| compound | system | theory | remark | highest stable charge state q<sub>max</sub> [e] | q<sub>min</sub> (most negative stable charge) [e] |
|---|---|---|---|---|---|
| c-silicon | H<sub>i</sub>–C<sub>i</sub> center | HSE06 | shallow levels aren't counted | 1 | -1 |